Computed values

With PBEsol, we obtain for the band of the bend of OH bonded to Si (mixed with the motion of the slab's own bonds; the 3rd highest in wavenumber of 3 such; one mode per cell) at the reacting site before the step O-H* + O-MoOCl3* → (O)2MoOCl2* + HCl (earlier: MoOCl4 binds at O-H and loses Cl as HCl) on amorphous SiO<sub>2</sub> surface model (OH coverage = 4.1 nm⁻²) (in-plane cell area of 1.5 nm²) (remark: such values missed their lab check in r2SCAN+rVV10; one small patch, and a learned potential made the glass) a wave number (harmonic) of 836 1/cm.